Calculated properties

| compound | space group | system | theory | remark | result |
|---|---|---|---|---|---|
| Ga2TeSe | R3m | - | PBE+D3(BJ) | - | average nearest-neighbor distance 2.512 angstrom; unit cell dimension a 3.938 angstrom; c 24.31 angstrom; average nearest-neighbor distance at the 4-coordinate Ga site 2.547 angstrom |
| Föppl-structure LiO | - | ε = +1.6% along [11-20], all other strain components zero | DFT-PBE | - | average nearest-neighbor distance 1.808 angstrom; shortest O–neighbor distance in the first coordination shell 1.550 angstrom; distance from O to its farthest first-shell neighbor 1.550 angstrom |
| glaserite-type K3NaSe2O8 | P-3m1 | +3% uniaxial strain along [1-100], other dimensions held | DFT (r2SCAN) | - | average nearest-neighbor distance 1.918 angstrom; shortest Na–neighbor distance in the first coordination shell 2.361 angstrom; distance from Na to its farthest first-shell neighbor 2.436 angstrom |
| stannite Cu2MnS4Sn | - | +2.25% (001) biaxial strain, out-of-plane dimension fixed | DFT-PBEsol | - | average nearest-neighbor distance 2.347 angstrom; shortest S–neighbor distance in the first coordination shell 2.317 angstrom; distance from S to its farthest first-shell neighbor 2.478 angstrom |
| stannite-type CdCu2S4Sn | - | +2.4% (001) biaxial strain, out-of-plane dimension fixed | DFT (r2SCAN) | - | average nearest-neighbor distance 2.398 angstrom; shortest Sn–neighbor distance in the first coordination shell 2.463 angstrom; distance from Sn to its farthest first-shell neighbor 2.463 angstrom |
| zinc-blende GaSb | F-43m | on the lattice of AlSb | DFT-PBE | - | average nearest-neighbor distance 2.699 angstrom; average nearest-neighbor distance at the 4-coordinate Ga site 2.699 angstrom |
| MoSe2 | - | nanosheet, uniaxial ΔL/L_0 = +1.2% along the in-plane direction orthogonal to a shortest lattice vector | DFT-PBEsol | - | average nearest-neighbor distance 2.515 angstrom; distance between the outermost atomic planes 3.317 angstrom; shortest Mo–neighbor distance in the first coordination shell 2.515 angstrom; distance from Mo to its farthest first-shell neighbor 2.525 angstrom; transverse in-plane strain ε_trans -0.243 % |
| Ge2S5SbSc | - | nanosheet, uniaxially strained by -2% along a shortest lattice vector | DFT-PBE | - | average nearest-neighbor distance 2.550 angstrom; distance between the outermost atomic planes 12.52 angstrom; shortest Ge–neighbor distance in the first coordination shell 2.524 angstrom; distance from Ge to its farthest first-shell neighbor 2.932 angstrom; transverse in-plane strain ε_trans 2.143 % |
| ordered AlP0.375As0.625 | P2 | cell parameters taken from Ga8P3As5 | DFT (r2SCAN) | - | average nearest-neighbor distance 2.398 angstrom; average nearest-neighbor distance at the 4-coordinate Al site 2.418 angstrom |
| ordered GeS1.5Se0.5 | P3m1 | cell parameters taken from Ti2S3Se | rev-vdW-DF2 | - | average nearest-neighbor distance 2.440 angstrom; average nearest-neighbor distance at the 6-coordinate Ge site 2.450 angstrom |
| ordered Ba0.5Ca0.5CuSe2 | P4/mmm | cell parameters taken from SrCaCu2Se4 | DFT-PBE | - | average nearest-neighbor distance 2.640 angstrom; average nearest-neighbor distance at the 8-coordinate Ba site 3.305 angstrom |
| Ag4CdLa2Tl | P4/mmm | sheared by +5.4% between the [001] and [110] axes | DFT (r2SCAN) | - | average nearest-neighbor distance 3.026 angstrom; shortest Ag–neighbor distance in the first coordination shell 2.979 angstrom; distance from Ag to its farthest first-shell neighbor 3.791 angstrom |
| Bi2SeTe2 | R-3m | -3% (0001) biaxial strain, out-of-plane dimension fixed | PBE+D3(BJ) | - | average nearest-neighbor distance 3.021 angstrom; shortest Te–neighbor distance in the first coordination shell 3.017 angstrom; distance from Te to its farthest first-shell neighbor 3.017 angstrom |
| Au2Sn | P6_3/mmc | cell parameters taken from Au2Ag | DFT-PBEsol | - | average nearest-neighbor distance 2.705 angstrom; average nearest-neighbor distance at the 11-coordinate Sn site 2.875 angstrom |
| ordered Ge1.5Si1.5N4 | R-3m | ε = +3.6% along [1-100], all other strain components zero | DFT-PBEsol | - | average nearest-neighbor distance 1.859 angstrom; shortest N–neighbor distance in the first coordination shell 1.783 angstrom; distance from N to its farthest first-shell neighbor 2.023 angstrom |
| BaMgN4Ta2 | I-4m2 | cell parameters taken from SrMgTa2N4 | DFT-PBE | - | average nearest-neighbor distance 2.115 angstrom; average nearest-neighbor distance at the 6-coordinate Ba site 2.391 angstrom |
| CdS | - | nanosheet | DFT-PBEsol | doubtful | average nearest-neighbor distance 2.654 angstrom |
| Al2B2N2AsP | P-6m2 | +3.6% shear strain between [11-20] and [0001] | PBE+D3(BJ) | - | average nearest-neighbor distance 1.851 angstrom; shortest As–neighbor distance in the first coordination shell 1.851 angstrom; distance from As to its farthest first-shell neighbor 1.851 angstrom |
| OsRu | Cmmm | cell parameters taken from RuFe | DFT-PBE | - | average nearest-neighbor distance 2.553 angstrom; average nearest-neighbor distance at the 14-coordinate Os site 2.753 angstrom |
| ordered Zr0.2Ti0.8N | I4/m | ε = -4.5% along [100], all other strain components zero | DFT-PBEsol | - | average nearest-neighbor distance 2.029 angstrom; shortest N–neighbor distance in the first coordination shell 1.986 angstrom; distance from N to its farthest first-shell neighbor 2.191 angstrom |
| Cs4H4O16SSe3 | P1 | sheared by +2.25% between the [100] and [010] axes | DFT-PBEsol | - | average nearest-neighbor distance 1.620 angstrom; shortest S–neighbor distance in the first coordination shell 1.450 angstrom; distance from S to its farthest first-shell neighbor 1.578 angstrom |
| AlO3Y | R-3 | +1.5% (0001) biaxial strain, out-of-plane dimension fixed | DFT-PBEsol | - | average nearest-neighbor distance 1.991 angstrom; shortest O–neighbor distance in the first coordination shell 1.941 angstrom; distance from O to its farthest first-shell neighbor 2.189 angstrom |
| SeTeW | P6_3mc | ε = +2% along [11-20], all other strain components zero | PBE+D3(BJ) | - | average nearest-neighbor distance 2.602 angstrom; shortest Se–neighbor distance in the first coordination shell 2.545 angstrom; distance from Se to its farthest first-shell neighbor 2.557 angstrom |
| Co4NiSi10 | Immm | sheared by +3.6% between the [100] and [001] axes | DFT-PBEsol | - | average nearest-neighbor distance 2.290 angstrom; shortest Si–neighbor distance in the first coordination shell 2.281 angstrom; distance from Si to its farthest first-shell neighbor 2.738 angstrom |
| RuCo3NiSi10 | Cm | +2% uniaxial strain along [010], other dimensions held | DFT (r2SCAN) | - | average nearest-neighbor distance 2.318 angstrom; shortest Ru–neighbor distance in the first coordination shell 2.424 angstrom; distance from Ru to its farthest first-shell neighbor 2.451 angstrom |
| ScPt3B | Pm-3m | on the lattice of ScRh3B | DFT (r2SCAN) | - | average nearest-neighbor distance 2.218 angstrom; average nearest-neighbor distance at the 2-coordinate Pt site 2.048 angstrom |
| ordered AsSeBr0.25Cl0.25I0.5 | - | nanosheet, ε_xx = +2.25%, other strain components zero, x ∥ shortest lattice vector | DFT-PBEsol | - | average nearest-neighbor distance 2.558 angstrom; distance between the outermost atomic planes 6.931 angstrom; shortest Se–neighbor distance in the first coordination shell 2.417 angstrom; distance from Se to its farthest first-shell neighbor 2.664 angstrom |
| Ba3Sn2 | P4_32_12 | ε = +1% along [001], all other strain components zero | DFT (r2SCAN) | - | average nearest-neighbor distance 3.343 angstrom; shortest Ba–neighbor distance in the first coordination shell 3.538 angstrom; distance from Ba to its farthest first-shell neighbor 4.671 angstrom |
| Hf2NbN3 | P-3m1 | on the lattice of Hf2ZrN3 | DFT-PBE | - | average nearest-neighbor distance 2.258 angstrom; average nearest-neighbor distance at the 6-coordinate Nb site 2.291 angstrom |
| B4Re | Immm | +2.25% (010) biaxial strain, out-of-plane dimension fixed | DFT-PBE | - | average nearest-neighbor distance 1.886 angstrom; shortest Re–neighbor distance in the first coordination shell 2.223 angstrom; distance from Re to its farthest first-shell neighbor 2.332 angstrom |
| BiSbSe2Te | - | nanosheet, in-plane strain: -2%, biaxial | DFT (r2SCAN) | - | average nearest-neighbor distance 2.888 angstrom; distance between the outermost atomic planes 7.349 angstrom; shortest Sb–neighbor distance in the first coordination shell 2.800 angstrom; distance from Sb to its farthest first-shell neighbor 3.146 angstrom |
| BNa3S3 | C2/c | sheared by +3% between the [001] and [010] axes | DFT-PBEsol | - | average nearest-neighbor distance 2.242 angstrom; shortest S–neighbor distance in the first coordination shell 1.831 angstrom; distance from S to its farthest first-shell neighbor 1.854 angstrom |